Calculated properties

1. GaHTe (Cm): r²SCAN+rVV10 effective mass of electrons 0.38 mₑ
2. Al₂TeO₆ (Pnnm): r²SCAN effective mass of electrons 0.53 mₑ
3. TiNpNa₂O₆ (P4mm): r²SCAN effective mass of electrons 2.20 mₑ
4. GaLi₄SbO₆ (C2): r²SCAN effective mass of electrons 0.53 mₑ
5. CuP₃O₉ (P2₁2₁2₁): r²SCAN effective mass of electrons 6.60 mₑ
6. AlInZnTe₄ (I4̄): r²SCAN+rVV10 effective mass of electrons 0.33 mₑ
7. Pr₄K₂O₂Cl₉ (P2₁/m): r²SCAN+rVV10 effective mass of electrons 4.00 mₑ
8. HfCoSr₄O₈ (Cmmm): r²SCAN+U effective mass of electrons 47.00 mₑ